Relaxed structures from a DFT study of interstitial H in amorphous In-Si oxide (In:Si = 14:1)

They can include metastable forms and reference structures, such as a clean host or a free molecule. Learned potentials proposed many of the starting structures, and made any amorphous part.

A periodic cell (HIn56O92Si4, charge +1), relaxed in r2SCAN:
153
Lattice="12.5708 0 0 0 12.5708 0 0 0 12.5708" pbc="T T T"
O 11.163 7.807 0.063
In 8.639 5.053 0.227
O 1.362 0.369 0.327
O 10.42 0.458 0.264
O 12.273 10.404 0.3
O 11.021 5.205 0.539
In 5.147 3.367 0.906
In 2.684 6.544 1.046
O 7.588 1.26 1.056
In 12.053 1.173 1.197
Si 10.97 6.693 1.222
O 6.485 7.303 1.339
O 4.222 10.495 1.261
In 3.13 12.324 1.292
O 3.341 2.211 1.512
O 1.619 4.832 1.501
O 4.584 5.426 1.467
O 9.379 6.781 1.649
In 6.668 12.081 1.635
O 2.134 8.456 1.701
In 8.319 8.649 1.803
O 8.508 4.287 2.114
O 12.04 7.015 2.34
In 11.832 10.285 2.277
Si 5.567 6.4 2.359
O 7.005 10.147 2.477
O 0.443 2.314 2.64
O 5.979 2.699 2.671
O 9.971 9.612 2.685
In 8.129 2.353 2.758
O 11.969 12.295 2.842
In 2.231 3.452 2.936
In 4.936 9.576 2.939
O 10.183 1.956 2.957
O 4.549 7.436 3.106
O 2.577 12.339 3.229
Si 1.923 8.683 3.285
O 5.449 12.005 3.359
O 6.387 5.619 3.529
In 8.593 5.685 3.652
O 0.538 9.453 3.675
In 11.507 3.314 3.834
O 8.223 0.151 3.896
O 8.223 7.772 3.897
O 1.852 7.22 4.049
O 3.099 9.569 3.968
In 0.887 0.636 4.134
O 3.711 4.458 4.055
In 12.494 6.346 4.188
In 10.373 0.184 4.283
O 0.742 4.43 4.418
O 10.579 5.141 4.396
In 4.047 0.512 4.519
In 5.651 3.747 4.453
In 7.129 10.977 4.565
O 2.43 2.041 4.707
In 9.935 9.001 4.675
O 7.815 3.152 4.848
In 3.581 6.383 4.866
O 5.633 9.517 4.971
O 10.961 10.825 5.052
O 11.823 1.718 5.172
O 11.388 7.665 5.381
O 5.354 1.82 5.486
In 7.493 1.213 5.69
In 6.925 7.809 5.657
O 8.305 9.672 5.774
In 0.234 10.039 5.775
O 0.987 12.002 5.837
O 8.212 5.955 5.892
In 1.996 3.625 6.03
In 3.789 9.767 5.987
O 4.949 7.198 6.212
O 9.588 0.825 6.304
O 3.764 11.964 6.328
In 10.31 6.088 6.446
O 6.8 11.964 6.371
O 5.749 4.307 6.598
O 2.927 5.356 6.571
O 1.961 9.066 6.561
In 7.869 4.071 6.882
H 9.658 12.547 6.875
In 11.122 2.194 7.127
O 0.255 3.591 7.267
O 9.982 4.065 7.289
In 1.977 0.323 7.435
In 5.092 2.399 7.527
O 2.867 2.298 7.551
O 9.63 7.802 7.628
O 7.309 2.041 7.675
O 6.938 8.313 7.73
In 4.582 5.762 7.805
O 12.052 6.063 7.765
O 12.147 9.676 7.755
In 5.346 11.737 7.823
In 8.478 9.886 7.879
O 12.472 0.898 8.134
O 4.23 9.969 8.137
O 9.703 11.619 8.09
Si 0.208 4.76 8.4
In 2.005 9.263 8.643
In 11.762 11.484 8.64
In 11.431 7.92 8.759
O 4.728 0.8 8.93
O 1.734 5.012 8.908
O 3.471 7.411 8.914
O 1.623 11.377 8.85
In 8.383 0.574 8.991
O 7.88 4.692 8.981
O 7.019 11.332 9.042
O 4.744 3.927 9.085
In 8.087 6.902 9.054
In 5.324 8.472 9.055
O 10.158 1.997 9.241
In 2.804 3.239 9.532
In 9.876 4.206 9.621
O 5.972 6.5 9.6
O 12.016 4.094 9.724
O 0.782 7.865 9.676
O 8.351 8.973 9.83
O 10.093 6.434 9.894
In 12.15 1.811 10.175
O 1.777 1.572 10.287
In 6.509 3.715 10.314
In 2.333 6.472 10.39
O 11.15 9.444 10.445
O 7.136 1.697 10.494
O 12.078 12.248 10.588
O 8.93 12.132 10.84
In 1.634 11.934 10.929
In 5.274 0.62 10.967
O 5.708 9.107 11.043
In 7.433 10.506 11.032
O 2.076 9.775 11.064
In 9.605 8.111 11.308
O 2.301 4.287 11.365
O 9.094 3.496 11.482
O 4.504 2.45 11.633
O 8.042 6.707 11.612
In 0.297 8.708 11.695
O 3.616 12.02 11.704
In 5.933 6.803 11.807
In 10.598 11.181 11.791
In 8.783 1.427 11.95
O 3.845 7.318 11.965
In 3.927 9.651 11.999
O 1.11 6.711 12.086
O 12.56 2.631 12.178
O 6.407 4.614 12.18
O 6.292 11.813 12.186
In 2.259 2.307 12.283
In 0.33 4.711 12.358
O 8.819 9.726 12.529

A periodic cell (HIn56O92Si4, charge +1), relaxed in HSE06:
153
Lattice="12.5708 0 0 0 12.5708 0 0 0 12.5708" pbc="T T T"
O 11.168 7.789 0.043
O 10.485 0.502 0.207
In 8.643 5.053 0.226
O 1.391 0.362 0.31
O 12.232 10.385 0.324
O 11.038 5.207 0.534
In 5.114 3.404 0.913
In 2.69 6.555 1.012
O 7.676 1.21 1.103
In 12.106 1.168 1.178
Si 10.972 6.692 1.213
O 4.178 10.422 1.249
O 6.476 7.317 1.339
In 3.107 12.229 1.274
O 3.311 2.321 1.508
O 1.608 4.884 1.515
O 4.58 5.46 1.458
O 9.383 6.789 1.637
O 2.121 8.412 1.738
In 6.701 12.075 1.657
In 8.322 8.651 1.812
O 8.531 4.302 2.112
O 12.024 7.014 2.343
In 11.819 10.296 2.305
Si 5.571 6.41 2.363
O 7 10.139 2.491
O 0.419 2.334 2.64
O 5.994 2.723 2.644
O 9.972 9.597 2.699
In 8.125 2.383 2.763
O 11.97 12.311 2.837
In 2.211 3.49 2.936
In 4.939 9.565 2.939
O 10.147 1.961 3.026
O 4.57 7.438 3.137
O 2.583 12.403 3.197
Si 1.919 8.672 3.311
O 5.431 11.996 3.335
O 6.4 5.602 3.503
In 8.6 5.694 3.651
O 0.538 9.459 3.682
O 8.218 0.11 3.934
In 11.495 3.309 3.853
O 8.221 7.765 3.91
O 3.724 4.47 4.043
O 3.096 9.586 3.953
In 0.886 0.667 4.123
O 1.845 7.237 4.119
In 12.483 6.348 4.181
In 10.366 0.193 4.288
In 5.65 3.741 4.446
O 0.735 4.44 4.42
O 10.573 5.129 4.397
In 4.049 0.53 4.5
In 7.112 10.962 4.583
O 2.42 2.063 4.702
In 9.928 9.003 4.686
O 7.79 3.13 4.854
In 3.587 6.373 4.879
O 5.612 9.512 4.98
O 10.965 10.828 5.029
O 11.824 1.721 5.184
O 11.35 7.637 5.368
O 5.347 1.82 5.476
In 7.489 1.199 5.694
In 6.929 7.803 5.666
O 8.303 9.669 5.786
In 0.233 10.082 5.772
O 1.002 12.027 5.812
O 8.217 5.937 5.895
In 1.987 3.626 6.031
In 3.766 9.852 5.96
O 4.999 7.119 6.204
O 9.592 0.825 6.31
O 3.768 12 6.322
In 10.296 6.081 6.449
O 6.766 11.966 6.365
O 5.76 4.269 6.607
O 2.955 5.323 6.579
O 1.962 9.127 6.551
In 7.868 4.053 6.884
H 9.652 12.558 6.877
In 11.12 2.19 7.136
O 0.249 3.594 7.255
O 9.973 4.049 7.293
In 1.967 0.33 7.423
In 5.094 2.381 7.525
O 2.864 2.288 7.555
O 9.634 7.803 7.637
O 7.312 2.019 7.675
O 6.949 8.301 7.735
O 12.136 9.703 7.744
In 4.611 5.733 7.799
O 12.024 6.058 7.775
In 5.353 11.733 7.837
In 8.478 9.874 7.894
O 12.466 0.89 8.136
O 4.251 9.963 8.101
O 9.691 11.612 8.104
Si 0.18 4.752 8.395
In 2.01 9.275 8.62
In 11.742 11.493 8.637
In 11.424 7.931 8.754
O 1.663 11.384 8.835
O 4.766 0.793 8.94
O 1.699 5.013 8.911
O 3.471 7.409 8.902
In 8.383 0.565 9.012
O 7.873 4.678 8.986
In 5.322 8.46 9.032
O 4.739 3.905 9.089
In 8.089 6.898 9.063
O 7.031 11.331 9.05
O 10.162 1.981 9.258
In 2.784 3.254 9.514
In 9.862 4.194 9.625
O 5.977 6.502 9.596
O 0.782 7.9 9.65
O 11.989 4.067 9.7
O 8.347 8.968 9.839
O 10.071 6.43 9.891
In 12.152 1.802 10.186
O 1.783 1.579 10.281
In 6.505 3.702 10.316
In 2.313 6.486 10.356
O 7.149 1.697 10.515
O 11.142 9.436 10.45
O 12.106 12.231 10.572
In 1.666 11.945 10.895
O 8.932 12.127 10.867
In 5.29 0.615 10.984
O 5.694 9.125 11.005
In 7.432 10.503 11.042
O 2.061 9.789 11.084
In 9.597 8.108 11.314
O 2.307 4.285 11.354
O 9.096 3.498 11.493
O 8.037 6.702 11.627
O 4.521 2.424 11.664
In 0.283 8.719 11.685
O 3.63 12.009 11.705
In 5.935 6.791 11.804
In 10.613 11.193 11.787
O 3.858 7.323 11.948
In 8.797 1.43 11.964
In 3.926 9.622 11.97
O 1.119 6.718 12.051
O 0.029 2.637 12.171
O 6.388 4.613 12.167
O 6.302 11.815 12.211
In 2.292 2.303 12.267
In 0.354 4.713 12.382
O 8.805 9.71 12.534

A periodic cell (In56O92Si4), relaxed in r2SCAN:
152
Lattice="12.5708 0 0 0 12.5708 0 0 0 12.5708" pbc="T T T"
O 11.158 7.796 0.084
O 10.437 0.479 0.22
In 8.622 5.044 0.229
O 1.365 0.359 0.34
O 12.243 10.408 0.323
O 11.001 5.19 0.506
In 5.145 3.361 0.897
O 7.626 1.268 1.037
In 2.677 6.526 1.033
In 12.034 1.173 1.227
Si 10.958 6.665 1.222
O 6.473 7.312 1.325
O 4.181 10.463 1.253
In 3.143 12.314 1.291
O 3.346 2.209 1.519
O 1.618 4.812 1.49
O 4.584 5.434 1.45
In 6.729 12.091 1.643
O 9.37 6.76 1.651
O 2.113 8.431 1.685
In 8.308 8.632 1.802
O 8.513 4.277 2.114
Si 5.561 6.409 2.349
O 12.043 6.94 2.336
In 11.796 10.332 2.307
O 7.013 10.145 2.484
O 0.451 2.317 2.643
O 5.987 2.69 2.656
O 9.971 9.562 2.683
In 8.146 2.341 2.76
In 2.235 3.451 2.943
In 4.94 9.593 2.933
O 11.936 12.321 2.888
O 10.193 1.957 3.006
O 4.549 7.445 3.102
O 2.589 12.346 3.23
Si 1.915 8.676 3.266
O 5.435 11.999 3.319
O 6.384 5.625 3.511
In 8.582 5.649 3.681
O 0.528 9.442 3.653
O 8.214 0.155 3.874
In 11.521 3.304 3.867
O 8.215 7.75 3.897
O 3.09 9.568 3.944
O 3.726 4.475 4.024
O 1.847 7.217 4.043
In 0.9 0.624 4.142
In 12.491 6.342 4.203
In 5.654 3.752 4.441
O 0.753 4.433 4.428
O 10.583 5.136 4.428
In 10.365 0.219 4.453
In 4.073 0.532 4.503
In 7.126 11.001 4.574
O 2.445 2.048 4.712
In 9.916 8.987 4.677
O 7.792 3.23 4.82
In 3.577 6.384 4.864
O 5.625 9.534 4.966
O 10.97 10.792 5.042
O 11.916 1.726 5.201
O 11.398 7.675 5.391
O 5.374 1.836 5.474
In 7.548 1.256 5.7
In 6.917 7.815 5.652
O 8.289 9.671 5.769
In 0.231 10 5.766
O 0.984 11.969 5.845
O 8.216 5.972 5.91
In 3.776 9.796 5.965
In 1.969 3.612 6.051
O 4.948 7.194 6.205
O 9.546 1.033 6.283
O 3.765 11.981 6.309
O 6.778 12.013 6.35
In 10.316 6.099 6.469
O 1.973 9.036 6.532
O 5.744 4.321 6.597
O 2.925 5.343 6.562
In 7.869 4.08 6.888
In 11.08 2.181 7.127
O 0.23 3.595 7.286
O 9.98 4.11 7.334
In 1.984 0.324 7.425
In 5.098 2.401 7.521
O 2.867 2.301 7.558
O 9.649 7.822 7.637
O 7.286 2.076 7.695
O 6.947 8.3 7.727
In 4.579 5.756 7.802
O 12.066 6.075 7.787
O 12.228 9.656 7.785
In 5.354 11.743 7.813
In 8.509 9.859 7.883
O 12.49 0.915 8.132
O 4.231 9.975 8.108
O 9.747 11.501 8.199
Si 0.209 4.762 8.42
In 1.973 9.259 8.616
In 11.782 11.503 8.589
In 11.434 7.924 8.791
O 1.658 11.382 8.844
In 8.477 0.523 8.861
O 4.71 0.794 8.923
O 1.743 4.999 8.914
O 3.46 7.416 8.896
O 7.873 4.709 8.987
In 5.317 8.479 9.032
O 7.028 11.319 9.016
O 4.754 3.922 9.09
In 8.078 6.9 9.067
O 10.17 1.998 9.274
In 2.827 3.227 9.552
In 9.879 4.217 9.622
O 5.954 6.51 9.594
O 0.791 7.861 9.694
O 12.023 4.112 9.757
O 8.335 8.947 9.847
O 10.089 6.436 9.901
In 12.157 1.801 10.18
O 1.78 1.569 10.301
In 6.539 3.68 10.306
In 2.335 6.475 10.384
O 7.142 1.664 10.459
O 11.153 9.409 10.474
O 12.098 12.23 10.567
O 8.93 12.122 10.821
In 1.642 11.935 10.925
In 5.292 0.608 10.955
O 5.696 9.114 11.023
In 7.436 10.514 11.017
O 2.054 9.781 11.083
In 9.596 8.106 11.329
O 2.308 4.279 11.373
O 9.052 3.504 11.459
O 4.498 2.429 11.632
O 8.029 6.697 11.612
In 0.294 8.706 11.728
O 3.627 12.011 11.695
In 5.92 6.792 11.792
In 10.607 11.186 11.758
In 8.781 1.417 11.892
O 3.835 7.311 11.949
In 3.922 9.653 11.978
O 1.102 6.698 12.083
O 12.56 2.621 12.186
O 6.392 4.604 12.166
O 6.296 11.804 12.201
In 2.248 2.301 12.301
In 0.321 4.702 12.343
O 8.8 9.72 12.536

A periodic cell (In56O92Si4), relaxed in HSE06:
152
Lattice="12.5708 0 0 0 12.5708 0 0 0 12.5708" pbc="T T T"
O 11.164 7.775 0.059
O 10.502 0.524 0.166
In 8.631 5.04 0.231
O 1.393 0.355 0.321
O 12.197 10.389 0.346
O 11.024 5.191 0.514
In 5.118 3.392 0.906
In 2.688 6.541 1.001
O 7.705 1.217 1.085
In 12.091 1.167 1.202
Si 10.962 6.667 1.215
O 4.152 10.406 1.245
O 6.468 7.323 1.326
In 3.121 12.231 1.275
O 4.585 5.464 1.438
O 3.318 2.313 1.511
O 1.613 4.867 1.503
O 9.375 6.769 1.638
O 2.108 8.396 1.72
In 6.747 12.084 1.665
In 8.311 8.634 1.812
O 8.535 4.288 2.116
O 12.025 6.956 2.342
In 11.782 10.342 2.335
Si 5.566 6.416 2.352
O 7.006 10.138 2.496
O 0.428 2.343 2.636
O 6 2.71 2.632
O 9.968 9.556 2.699
In 8.142 2.365 2.769
In 2.218 3.487 2.94
In 4.943 9.579 2.932
O 11.947 12.337 2.874
O 10.159 1.96 3.07
O 4.568 7.445 3.126
O 2.596 12.408 3.2
Si 1.914 8.667 3.291
O 5.419 11.993 3.303
O 6.397 5.607 3.487
In 8.59 5.66 3.677
O 0.531 9.451 3.66
O 8.205 0.117 3.908
In 11.51 3.3 3.879
O 8.216 7.745 3.91
O 3.09 9.583 3.933
O 3.741 4.486 4.007
In 0.899 0.657 4.128
O 1.841 7.235 4.107
In 12.479 6.345 4.194
In 5.654 3.742 4.436
O 0.745 4.444 4.428
O 10.577 5.124 4.426
In 10.357 0.233 4.451
In 4.073 0.545 4.492
In 7.111 10.986 4.591
O 2.437 2.071 4.702
In 9.912 8.992 4.687
O 7.768 3.2 4.832
In 3.581 6.371 4.871
O 5.61 9.526 4.973
O 10.976 10.8 5.017
O 11.92 1.733 5.205
O 11.358 7.646 5.377
O 5.363 1.834 5.468
In 7.552 1.235 5.712
In 6.921 7.807 5.662
O 8.287 9.666 5.782
In 0.234 10.05 5.76
O 1.005 11.997 5.817
O 8.219 5.953 5.911
In 3.762 9.864 5.943
In 1.956 3.609 6.049
O 4.989 7.122 6.194
O 9.556 1.032 6.276
O 3.768 12.008 6.305
O 6.746 12.009 6.346
In 10.3 6.092 6.472
O 1.973 9.096 6.52
O 5.753 4.285 6.608
O 2.949 5.308 6.563
In 7.867 4.062 6.89
In 11.073 2.171 7.131
O 0.221 3.596 7.273
O 9.968 4.098 7.34
In 1.972 0.328 7.416
In 5.099 2.382 7.518
O 2.86 2.288 7.557
O 9.653 7.825 7.646
O 7.288 2.052 7.698
O 6.955 8.284 7.734
In 4.6 5.73 7.792
O 12.039 6.071 7.795
O 12.217 9.688 7.771
In 5.359 11.737 7.829
In 8.504 9.846 7.899
O 12.48 0.9 8.132
O 4.255 9.964 8.075
O 9.725 11.497 8.22
Si 0.178 4.753 8.412
In 1.972 9.274 8.588
In 11.751 11.512 8.59
In 11.428 7.936 8.785
O 1.705 11.384 8.834
In 8.468 0.518 8.896
O 4.745 0.788 8.934
O 1.706 5.003 8.913
O 3.466 7.405 8.882
O 7.863 4.692 8.994
In 5.315 8.464 9.018
O 7.035 11.324 9.03
O 4.742 3.902 9.091
In 8.077 6.894 9.079
O 10.174 1.979 9.284
In 2.798 3.244 9.525
In 9.863 4.204 9.625
O 5.96 6.511 9.599
O 11.996 4.085 9.731
O 0.795 7.899 9.665
O 10.066 6.434 9.896
O 8.327 8.942 9.856
In 12.157 1.792 10.19
O 1.785 1.576 10.289
In 6.523 3.671 10.307
In 2.317 6.49 10.351
O 7.154 1.671 10.485
O 11.144 9.401 10.476
O 12.125 12.214 10.552
In 1.673 11.943 10.894
O 8.931 12.118 10.855
In 5.306 0.605 10.971
O 5.679 9.139 10.987
In 7.433 10.51 11.029
O 2.04 9.796 11.117
In 9.587 8.102 11.334
O 2.314 4.278 11.358
O 9.071 3.502 11.476
O 8.028 6.687 11.63
O 4.518 2.406 11.661
In 0.28 8.718 11.718
O 3.639 12.005 11.699
In 5.925 6.774 11.794
In 10.622 11.2 11.756
In 8.793 1.421 11.914
O 3.85 7.316 11.932
O 1.113 6.707 12.048
In 3.92 9.63 11.958
O 0.033 2.629 12.176
O 6.381 4.599 12.155
O 6.307 11.81 12.222
In 2.285 2.297 12.278
In 0.348 4.704 12.371
O 8.783 9.698 12.54

A periodic cell (HIn56O92Si4, charge +1), relaxed in r2SCAN:
153
Lattice="12.5708 0 0 0 12.5708 0 0 0 12.5708" pbc="T T T"
O 11.166 7.809 0.061
In 8.645 5.047 0.22
O 1.363 0.366 0.349
O 10.414 0.446 0.262
O 12.271 10.402 0.308
O 11.016 5.207 0.531
In 5.16 3.367 0.907
O 7.603 1.273 1.041
In 2.685 6.538 1.046
In 12.033 1.169 1.221
Si 10.967 6.693 1.218
O 6.489 7.312 1.336
O 4.21 10.489 1.254
In 3.144 12.332 1.306
O 4.599 5.434 1.443
O 3.355 2.2 1.505
O 1.633 4.814 1.491
O 9.376 6.783 1.639
In 6.703 12.092 1.637
O 2.126 8.451 1.691
In 8.32 8.65 1.799
O 8.511 4.288 2.11
O 12.039 7 2.338
In 11.822 10.303 2.287
Si 5.569 6.406 2.353
O 7.011 10.149 2.47
O 0.453 2.309 2.641
O 5.992 2.691 2.664
O 9.973 9.599 2.687
In 8.145 2.35 2.757
In 2.239 3.441 2.939
In 4.936 9.585 2.932
O 11.949 12.299 2.875
O 10.196 1.956 2.971
O 4.542 7.438 3.092
O 2.587 12.337 3.242
Si 1.92 8.681 3.275
O 5.44 11.998 3.333
O 6.387 5.629 3.526
In 8.592 5.673 3.656
O 0.535 9.452 3.668
In 11.517 3.308 3.847
O 8.22 0.15 3.87
O 8.223 7.766 3.895
O 3.733 4.463 4.011
O 1.844 7.217 4.039
O 3.097 9.562 3.963
In 0.894 0.624 4.141
In 12.488 6.345 4.192
In 10.368 0.199 4.371
In 5.659 3.741 4.445
O 0.747 4.431 4.417
O 10.581 5.139 4.408
In 4.067 0.51 4.523
In 7.126 10.988 4.558
O 2.44 2.04 4.713
In 9.925 8.992 4.677
O 7.811 3.182 4.839
In 3.568 6.367 4.846
O 5.638 9.515 4.961
O 10.953 10.803 5.083
O 11.867 1.72 5.183
O 11.389 7.666 5.39
O 5.373 1.821 5.48
In 6.905 7.791 5.64
In 7.557 1.226 5.701
O 8.29 9.668 5.777
In 0.233 10.013 5.771
O 0.977 11.981 5.848
O 8.209 5.963 5.892
In 1.957 3.602 6.043
In 3.795 9.744 5.982
O 4.917 7.207 6.197
O 9.573 0.848 6.321
O 3.763 11.953 6.326
O 6.779 11.989 6.343
O 2.916 5.33 6.547
In 10.306 6.087 6.453
O 5.742 4.318 6.592
O 1.967 9.052 6.561
In 7.86 4.082 6.883
In 11.072 2.154 7.117
H 9.77 12.081 7.173
O 0.222 3.57 7.276
O 9.969 4.078 7.311
In 1.987 0.311 7.424
In 5.087 2.394 7.511
O 2.86 2.283 7.556
O 9.629 7.809 7.639
O 7.289 2.064 7.683
O 6.922 8.252 7.731
In 4.558 5.754 7.785
O 12.048 6.055 7.773
O 12.172 9.652 7.764
In 5.357 11.729 7.811
In 8.45 9.814 7.869
O 9.765 11.567 8.048
O 12.473 0.889 8.143
O 4.244 9.959 8.133
Si 0.194 4.744 8.404
In 2.011 9.243 8.642
In 11.88 11.458 8.667
In 11.433 7.907 8.77
O 4.745 0.787 8.927
O 1.725 4.996 8.898
O 3.458 7.396 8.907
O 1.636 11.371 8.86
In 8.375 0.619 8.957
O 7.865 4.685 8.995
O 7.078 11.325 8.984
O 4.726 3.923 9.068
In 8.073 6.877 9.085
In 5.312 8.45 9.063
O 10.147 1.984 9.248
In 2.799 3.228 9.533
In 9.868 4.198 9.619
O 5.952 6.484 9.625
O 12.009 4.087 9.737
O 0.785 7.859 9.689
O 8.348 8.97 9.829
O 10.092 6.433 9.898
In 12.149 1.809 10.175
O 1.779 1.566 10.304
In 6.473 3.71 10.312
In 2.326 6.452 10.391
O 11.156 9.452 10.44
O 7.139 1.7 10.489
O 12.092 12.245 10.604
O 8.956 12.137 10.781
In 5.275 0.63 10.973
O 5.71 9.126 11.031
In 7.442 10.522 11.012
In 1.648 11.939 10.956
O 2.078 9.781 11.068
In 9.608 8.115 11.309
O 2.294 4.284 11.359
O 9.123 3.49 11.487
O 4.522 2.475 11.618
O 8.042 6.711 11.604
In 0.307 8.707 11.71
O 3.628 12.035 11.716
In 5.929 6.789 11.819
In 10.6 11.176 11.791
In 8.792 1.424 11.928
O 3.844 7.322 11.96
In 3.929 9.64 11.999
O 1.11 6.704 12.091
O 12.554 2.622 12.186
O 6.425 4.609 12.181
O 6.317 11.826 12.18
In 2.246 2.31 12.297
In 0.322 4.705 12.361
O 8.827 9.741 12.518

A periodic cell (HIn56O92Si4, charge +1), relaxed in HSE06:
153
Lattice="12.5708 0 0 0 12.5708 0 0 0 12.5708" pbc="T T T"
O 11.17 7.796 0.045
O 10.475 0.487 0.214
In 8.651 5.046 0.22
O 1.391 0.362 0.331
O 12.232 10.386 0.33
O 11.03 5.212 0.516
In 5.13 3.397 0.914
In 2.695 6.547 1.012
O 7.681 1.229 1.087
In 12.091 1.159 1.196
Si 10.971 6.692 1.208
O 4.167 10.437 1.248
O 6.484 7.322 1.337
In 3.133 12.274 1.294
O 4.598 5.463 1.435
O 3.329 2.275 1.5
O 1.636 4.851 1.495
O 9.385 6.792 1.635
O 2.121 8.406 1.729
In 6.733 12.086 1.659
In 8.324 8.653 1.808
O 8.533 4.301 2.109
O 12.036 6.987 2.334
In 11.811 10.314 2.312
Si 5.575 6.414 2.358
O 7.002 10.139 2.482
O 0.429 2.328 2.637
O 6.003 2.715 2.64
O 9.973 9.588 2.7
In 8.14 2.377 2.765
In 2.222 3.466 2.937
In 4.934 9.578 2.931
O 11.952 12.314 2.867
O 10.157 1.958 3.043
O 4.565 7.44 3.12
O 2.591 12.391 3.219
Si 1.917 8.666 3.301
O 5.422 11.992 3.31
O 6.399 5.611 3.503
In 8.599 5.685 3.653
O 0.534 9.451 3.674
O 8.211 0.11 3.904
In 11.506 3.301 3.863
O 8.22 7.763 3.909
O 3.743 4.469 3.999
O 3.093 9.575 3.953
In 0.89 0.65 4.132
O 1.837 7.231 4.108
In 12.476 6.342 4.183
In 10.358 0.208 4.376
In 5.657 3.732 4.442
O 0.739 4.437 4.413
O 10.574 5.124 4.406
In 4.067 0.525 4.51
In 7.108 10.973 4.574
O 2.427 2.058 4.706
In 9.919 8.996 4.687
O 7.785 3.154 4.849
In 3.575 6.355 4.855
O 5.616 9.511 4.971
O 10.96 10.806 5.056
O 11.869 1.721 5.192
O 11.349 7.635 5.372
O 5.361 1.821 5.473
In 7.56 1.207 5.71
In 6.909 7.786 5.651
O 8.288 9.668 5.79
In 0.233 10.053 5.767
O 0.992 12.004 5.828
O 8.212 5.945 5.894
In 1.948 3.603 6.04
In 3.772 9.831 5.958
O 4.967 7.125 6.189
O 9.578 0.84 6.324
O 3.764 11.987 6.326
O 6.741 11.99 6.333
In 10.29 6.079 6.454
O 5.751 4.28 6.603
O 2.94 5.298 6.55
O 1.968 9.111 6.554
In 7.858 4.065 6.883
In 11.064 2.144 7.123
H 9.764 12.087 7.195
O 0.214 3.574 7.257
O 9.957 4.062 7.314
In 1.977 0.32 7.415
In 5.09 2.376 7.511
O 2.859 2.274 7.557
O 9.631 7.811 7.645
O 7.293 2.042 7.685
O 6.929 8.245 7.737
In 4.582 5.726 7.777
O 12.018 6.051 7.78
O 12.157 9.674 7.75
In 5.367 11.724 7.828
In 8.452 9.803 7.882
O 12.469 0.886 8.145
O 4.261 9.954 8.103
O 9.764 11.565 8.059
Si 0.164 4.734 8.393
In 2.017 9.253 8.621
In 11.879 11.467 8.664
In 11.425 7.917 8.764
O 1.653 11.375 8.846
O 4.783 0.78 8.938
O 1.689 4.997 8.897
O 3.461 7.388 8.896
In 8.374 0.618 8.985
O 7.858 4.676 8.998
In 5.309 8.44 9.046
O 7.098 11.329 8.987
O 4.723 3.905 9.072
In 8.073 6.876 9.094
O 10.149 1.968 9.262
In 2.778 3.244 9.511
In 9.854 4.188 9.619
O 5.961 6.493 9.63
O 11.982 4.059 9.709
O 0.786 7.892 9.663
O 8.344 8.967 9.837
O 10.069 6.433 9.893
In 12.152 1.803 10.183
O 1.787 1.573 10.293
In 6.47 3.702 10.313
In 2.305 6.463 10.357
O 11.15 9.443 10.446
O 7.148 1.705 10.512
O 12.118 12.232 10.591
O 8.956 12.136 10.809
In 1.677 11.949 10.928
In 5.289 0.629 10.991
O 5.691 9.16 10.991
In 7.441 10.522 11.021
O 2.067 9.795 11.085
O 2.3 4.286 11.342
In 9.601 8.113 11.315
O 9.123 3.492 11.494
O 4.534 2.454 11.647
O 8.04 6.706 11.624
In 0.293 8.719 11.698
O 3.64 12.034 11.717
In 5.934 6.774 11.822
In 10.612 11.188 11.788
In 8.804 1.428 11.947
O 3.861 7.331 11.949
In 3.928 9.623 11.979
O 1.119 6.712 12.058
O 0.025 2.629 12.176
O 6.409 4.607 12.17
O 6.329 11.832 12.203
In 2.279 2.31 12.275
In 0.346 4.707 12.386
O 8.816 9.728 12.521
